Simulation summary

## Heusler Au2InZr in Fm-3m, cubic, r2SCAN structure
PBEsol + Boltzmann transport with a constant mean free path results
remark: not checked against measurements
[ρ(B) − ρ(0)]/ρ(0) (orbital, B ⊥ J, mean of three axes, Bλ = 100 T nm): 0.37 %
[ρ(B) − ρ(0)]/ρ(0) (orbital, B ⊥ J, mean of three axes, Bλ = 1000 T nm): 8.6 %
longitudinal orbital MR ratio [ρ(B) − ρ(0)]/ρ(0) at Bℓ = 100 T nm, three-axis mean: 0.35 %
longitudinal orbital MR ratio [ρ(B) − ρ(0)]/ρ(0) at Bℓ = 1000 T nm, three-axis mean: 7.6 %